With TM, we obtain for TiFe3CoAu in R3m (remark: doubtful: it includes the strain energy of another functional's geometry) an enthalpy of mixing ΔH_mix from the F-43m end members TiCo4Au and TiFe4Au of -22.61 meV/atom.